| Formula | Case | Theory | Remark | Result |
|---|---|---|---|---|
| tellurobismuthite (Bi2Te3) | point defect In_Bi, using elemental reference phases for the atomic chemical potentials | rev-vdW-DF2 with HSE06 band edges | not checked against measurements | formation energy with Fermi level in mid gap 0.07 eV; most stable charge with Fermi level in mid gap 0.00 e |
| gaseous Ni(CO)2(NMe3) | name: dicarbonyl(trimethylamine)nickel | G0W0@ωB97X-D3(BJ)//ωB97X-D3(BJ) | not checked against measurements | binding energy of occupied level 7 (counted from the highest, with levels of like energy grouped) 13.7 eV; binding energy of occupied level 8 (counted from the highest, with levels of like energy grouped) 14.0 eV; binding energy of occupied level 9 (counted from the highest, with levels of like energy grouped) 14.0 eV; binding energy of occupied level 10 (counted from the highest, with levels of like energy grouped) 14.7 eV; binding energy of occupied level 11 (counted from the highest, with levels of like energy grouped) 14.8 eV; binding energy of occupied level 12 (counted from the highest, with levels of like energy grouped) 14.9 eV |
| B4 ZnO | nearest-neighbor V_Zn–Cu_Zn pair, N↑ − N↓ equivalent to 3 μB at q = 0 and 2 μB at q = -1 | DD-r2SCAN + one-dimensional multiphonon theory with HSE06 coupling | a lower electronic state was found; the carrier changes its orbital on the way; from an extrapolated curve; near or past the s-wave limit, so it only shows fast capture; such values missed their lab check badly, and real capture can be far faster | direct multiphonon capture cross-section at 300 K (hole capture at charge -1) 1.2e-13 cm² |
| amorphous SiO2 with 4.1 F per nm² | etch step (*O)SiF3 + NF3(g) → *ONF2 + SiF4(g) (NF3 breaking the last Si-O back bond; once the site has reacted with 1 HF), at the Si that starts bonded to F at 1.56, F at 1.57, F at 1.57 and O at 1.61 Å, whose 1.61 Å bond breaks, 1.45 nm² cell | HSE06-D3(BJ)//r2SCAN+rVV10 with a CCSD(T) cluster correction | not checked against measurements; one patch of a glass that a learned potential made; one site of one small amorphous model; the surface is metastable, as it has a lower form | adsorption energy before reaction (negative if bound) -0.12 eV; reaction energy (from the separated reactants to the separated products) -0.17 eV; reaction energy (from the separated reactants to the adsorbed products, before desorption) -0.46 eV |
| gas-phase dissociation VH(NHMe)3 → VH(NHMe)2 + NHMe | - | r2SCAN-D4//ωB97X-D3(BJ) | not checked against measurements | bond dissociation energy at 0 K 3.20 eV |
| reaction in water in which HO2⁻ oxidizes the Ge-H bond of Ge(GeH3)(SiH3)2-H (a molecular model of SiGe) | oxidation in a single elementary step, 1 molar etchant, 3 more waters included explicitly | ωB97M-V/SMD//B3LYP-D4 | this method missed its lab check; probably too high, as this functional overestimates saddles with a long O-O bond | electronic energy of the transition state relative to the separated reactants (Ge-O forms, H-O forms, Ge-H breaks and O-O breaks) 84.2 kJ/mol |
| amorphous In-Ga-Zn oxide (In:Ga:Zn = 5:1:3) | Ga atom (bonded to 4 O; 3.44 Å from the defect) at interstitial H (charge -1; as H on metal; nearest metals In at 2.0 Å, In at 2.0 Å, Zn at 2.6 Å, Zn at 3.0 Å and Ga at 3.2 Å) | r²SCAN | not checked against measurements; a learned potential made the glass; usually not the lowest form at this charge; without the cell's charged background, about 0.2 eV higher per unit of positive charge; with the core hole its sign may differ | initial-state Ga 1s binding-energy shift (relative to its element's mean in the defect-free film) -0.10 eV; initial-state Ga 1s binding-energy shift (relative to the same atom without the defect) -0.05 eV |
| sapphire (Al2O3) | nearest-neighbor V_O–Y_Al pair, ground-state configuration in each charge state | HSE06 | the supercell may bias an open shell's anisotropy; not checked against measurements | change in formation energy at a hydrostatic volume change of -1.5% (charge +1, Fermi level at the valence band top) 229 meV; change in formation energy at a hydrostatic volume change of +1.5% (charge +1, Fermi level at the valence band top) -231 meV; change in formation energy at -2% biaxial strain in the (001) plane (charge +1, Fermi level at the valence band top) 687 meV; change in formation energy at +2% biaxial strain in the (001) plane (charge +1, Fermi level at the valence band top) -520 meV; change in formation energy at -1% strain under uniaxial stress along [100] in the most favourable orientation (charge +1, Fermi level at the valence band top) 102 meV; change in formation energy at +1% strain under uniaxial stress along [100] in the most favourable orientation (charge +1, Fermi level at the valence band top) -106 meV |
| adsorbate-free Cu (111) facet | O atom (bonded to C; one of 6 alike) of intact adsorbed dicobalt hexacarbonyl tert-butylacetylene, θ = 0.67 nm⁻² | r2SCAN ΔSCF on r2SCAN+rVV10 geometries | not checked against measurements; partly dissociated, with a bond stretched by over 18% | core-level O 1s binding-energy shift (relative to O bonded to C in gaseous CCTBA, after adding the adsorbate-free surface's work function) -3.05 eV; initial-state part of the O 1s shift (relative to O bonded to C in gaseous CCTBA, after adding the adsorbate-free surface's work function) -0.37 eV; final-state (screening) part of the O 1s shift (relative to O bonded to C in gaseous CCTBA, after adding the adsorbate-free surface's work function) -2.68 eV |
| A-type La2O3 | nearest-neighbor N_O–Al_La pair, charge +2, spin 1/2, on the O site with 4 La at a mean 2.39 Å, about C1 symmetry, nucleus: Al with 3 O at 1.78 Å and 1 N at 1.94 Å, part of the defect, 1.94 Å from the atom with the most spin | HSE06 | the isotropic part lacks core polarization | principal ²⁷Al hyperfine value (smallest in size) -22.5 MHz; principal ²⁷Al hyperfine value (middle in size) -26.7 MHz; principal ²⁷Al hyperfine value (largest in size) -27.0 MHz |
| clean TiN(100) surface | surface Ti atom (bonded to 5 N, and to Cl of the adsorbate; 0.1 Å below the adsorbate-free surface's top heavy atom; one of 3 alike) beside reacted SiMeCl3 (split into CH3Cl2Si (on Ti) and Cl (on Ti)), θ = 0.86 nm⁻² | RPBE ΔSCF on r2SCAN+rVV10 geometries | its lab check passed, but had no case like this; other products may be lower | core-level Ti 2p3/2 binding-energy shift (relative to the substrate's own line) 0.20 eV |
| gas-phase dissociative ionization e⁻ + Hf(NiPr2)(OMe)3 → Hf(OMe)3 + NiPr2⁺ (rearranged) + 2 e⁻ | - | B2GP-PLYP-D3(BJ)//ωB97X-D3(BJ) | not checked against measurements | thermochemical threshold energy at 0 K 8.67 eV |